Task: estimate the AM05+U result for Na2ZnSnSe4 in I-42m.
Answer: calculated band gap E$_g$ 0.78 eV

Task: estimate the BEEF-vdW result for Sc$_2$HfTe$_4$ in Cmmm (+1% equibiaxial strain in (001)).
Answer: calculated band gap E$_g$ 0.00 eV

Task: estimate the r2SCANh result for ordered Ba$_{0.5}$Ca$_{0.5}$F$_2$ in I4$_1$/amd.
Answer: calculated band gap E$_g$ 8.38 eV

Task: estimate the r²SCAN result for LuScCS in R3m.
Answer: calculated band gap E$_g$ 0.00 eV

Task: estimate the HSE result for chalcopyrite AgInS2 in I-42d.
Answer: calculated band gap E$_g$ 1.52 eV
Measurements on AgInS2 (I-42d) find a band gap of 1.87 eV (chalcopyrite, direct).

Task: estimate the HSE result for CsRb$_2$MgI$_5$ in Immm.
Answer: calculated band gap E$_g$ 3.95 eV

Task: estimate the HSE12s result for strontium carbonate in R3m.
Answer: calculated band gap E$_g$ 6.69 eV

Q: What does PBE0 give for Hf2TiSiC4 in P3m1 (at 4 GPa)?
A: The calculated band gap E$_g$ is 2.28 eV.

Task: estimate the LAK result for CaZnSiTe$_4$ in I-4.
Answer: calculated band gap E$_g$ 2.01 eV

Q: What does evGW0@r2SCAN give for NaLiAg$_2$HfS$_4$ in P-42m (+1% equibiaxial strain in (001))?
A: The calculated band gap E$_g$ is 3.12 eV.

Task: estimate the HSE12s result for Ba$_2$Br$_5$ in Ibam (-2.25% equibiaxial strain in (001), other strain components zero).
Answer: calculated band gap E$_g$ 0.00 eV

Task: estimate the HISS result for Mo$_3$S$_4$Se$_2$ in P3m1 (with the lattice vectors of Zr$_3$S$_4$Se$_2$).
Answer: calculated band gap E$_g$ 0.00 eV

Q: What does B3LYP give for In3GaAlN5 in R3m (+3% biaxial strain in the (10-10) plane, other dimensions held)?
A: The calculated band gap E$_g$ is 1.21 eV.

Q: What does HSE12 give for MgAl in Cmmm (on the lattice of MgZn)?
A: The calculated band gap E$_g$ is 0.00 eV.
Experiment gives unstrained MgAl (phase not stated) a band gap of 0 eV (metallic, no gap).

Q: What does HSEsol give for tetragonal Zn<sub>4</sub>CsP<sub>3</sub> in P4/mmm, #123 (uniaxial strain ε = -1.2% along [001])?
A: The calculated band gap E$_g$ is 0.73 eV.

Task: estimate the r²SCAN result for GaMoO$_4$F in P4/nmm (pressurized to 12 GPa).
Answer: calculated band gap E$_g$ 3.49 eV

Task: estimate the r2SCAN+D4 result for MgLa$_4$Al in P4/mmm.
Answer: calculated band gap E$_g$ 0.00 eV

Q: What does HSEsol give for Na$_2$PtI$_6$ in R-3 (uniaxially strained by -3% along [11-20])?
A: The calculated band gap E$_g$ is 1.66 eV.

Q: What does HSE give for Ba$_2$CuO$_3$ in Immm (+1% [001] uniaxial strain, lateral dimensions fixed)?
A: The calculated band gap E$_g$ is 0.00 eV.

Q: What does PBE0-1/3 give for MgBe$_2$P$_2$ in P-3m1?
A: The calculated band gap E$_g$ is 2.45 eV.

Task: estimate the HSE result for CaGe in Cmcm (+3% biaxial strain in the (001) plane).
Answer: calculated band gap E$_g$ 0.00 eV

Task: estimate the PBEsol+DMFT result for cuprous chromite in Cmcm (+3% [100] uniaxial strain, lateral dimensions fixed).
Answer: calculated band gap E$_g$ 1.85 eV
When unstrained CuCrO2 (R-3m) is measured, the band gap is 3.2 eV.

Task: estimate the HSE result for MgZnSSe in R3m (pressurized to 1.5 GPa).
Answer: calculated band gap E$_g$ 2.82 eV

Q: What does r2SCAN+SOC give for NaAcSbH in P-6m2 (uniaxially strained by +2% along [0001])?
A: The calculated band gap E$_g$ is 1.22 eV.

Task: estimate the DFT-LDA result for B19 TiPt (shear strain of +3.38% between the [100] and [010] directions).
Answer: calculated band gap E$_g$ 0.00 eV

Q: What does GGA-PBEsol give for Sr$_2$AlAsO$_6$ in Fm-3m (+2% [111] uniaxial strain, lateral dimensions fixed) (remark: doubtful: two programs disagree under PBEsol)?
A: The calculated band gap E$_g$ is 1.13 eV.

Task: estimate the N12 result for Mg$_2$HgZnTe$_4$ in Pmm2.
Answer: calculated band gap E$_g$ 1.01 eV

Q: What does HSEsol give for In$_2$NP in P3m1 (-1.5% equibiaxial strain in (0001))?
A: The calculated band gap E$_g$ is 0.00 eV.

Task: estimate the HSE result for Mg2SnPbPAs3 in P1.
Answer: calculated band gap E$_g$ 0.95 eV

Q: What does rVV10+SOC give for cubic tin telluride (remark: doubtful: the gap is so narrow that the bands may be crossed or inverted)?
A: The calculated band gap E$_g$ is 0.05 eV.
When it is measured, the band gap is 0.18 eV (NaCl type, at L).

Q: What does GFN1-xTB (tight binding) give for 2H-WS2 in P63/mmc (remark: doubtful: it relaxed to a cell whose proportions differ from the given one's by over 8%)?
A: The calculated band gap E$_g$ is 1.84 eV.
Experimentally, it has a band gap of 1.35 eV (2H, bulk).

Q: What does HSEsol+SOC give for La$_2$YO$_3$ in P-3m1?
A: The calculated band gap E$_g$ is 0.00 eV.